## In4P2AsSb [I-4], C substituting for As, 1 in 5
r²SCAN results
substitution energy: 3.5 eV

## K2Cu2GeS4 [P2/c], substitutional silicon impurity at the germanium site, site fraction 1/4
GGA-PBEsol results
substitution energy: -1.0 eV

## MgSiPAs [I2_12_12_1], substitutional antimony impurity at the arsenic site, site fraction 1/10
optB88-vdW results
remark: doubtful: it includes the strain energy of another functional's geometry
substitution energy: 0.8 eV

## Cr23C6 [Fm-3m], substitutional molybdenum impurity at the chromium site (3-fold site), site fraction 1/23
DFT-LDA results
remark: doubtful: it includes the strain energy of another functional's geometry
substitution energy: 0.8 eV

## MoPd6Al [P4/mmm], substitutional lead impurity at the molybdenum site, site fraction 1/4
rMS-RPBEl results
remark: doubtful: it includes the strain energy of another functional's geometry
substitution energy: -0.8 eV

## Ag2CuAsO4 [P1], substitutional chlorine impurity at the oxygen site (site 3 of 4), site fraction 1/16
r²SCAN results
remark: doubtful
substitution energy: 0.9 eV

## KCdCO3F [P-6c2], substitutional chlorine impurity at the oxygen site, site fraction 1/18
HSE results
remark: doubtful: it includes the strain energy of another functional's geometry
substitution energy: 4.8 eV

## ordered GaTe0.25S0.75 [Cm], substitutional phosphorus impurity at the sulfur site (site 1 of 3), site fraction 1/12
r2SCAN+D4 results
substitution energy: 1.7 eV

## CrPt4 [C2/m], substitutional zinc impurity at the platinum site (site 1 of 2), site fraction 1/24
PET-OMat-S (machine-learned potential) results
substitution energy: -0.9 eV

## PtCoO2 [R-3m], substitutional copper impurity at the platinum site, site fraction 1/7
r²SCAN results
substitution energy: 0.1 eV

## Cs2NaLiTe2 [P-4m2], substitutional bromine impurity at the tellurium site, site fraction 1/8
DFT-LDA results
remark: doubtful: it includes the strain energy of another functional's geometry
substitution energy: 0.1 eV

## Sc2Hf2Ir3 [R-3m], substitutional silver impurity at the iridium site (11-fold site), site fraction 1/21
optB88-vdW results
remark: doubtful: it includes the strain energy of another functional's geometry
substitution energy: 2.7 eV